Compound & System & Method & Remark & Result \\
\hline
interstitial H near the Al$_{2}$O$_{3}$/Al$_{0.25}$Ga$_{0.75}$N(0001) interface & 0.9 Å into the Al0.25Ga0.75N from interface 2, the N face, (000-1), of Al0.25Ga0.75N against Al2O3, bonded to 1 N at charge +1, bonded to 2 Al at charge -1, Fermi level at the VBM of Al0.25Ga0.75N, against H2 molecules & r2SCAN & one site in one model; its depth differs with its charge; not checked against measurements & defect formation energy in charge state -1 3.80 eV \\
CHCHC adspecies on the Al termination of NiAl(100) & - & optB88-vdW//rev-vdW-DF2 & the same calculation in rev-vdW-DF2 missed its lab check & energy of formation from CH$_{4}$(g) and H$_{2}$(g) 3.14 eV \\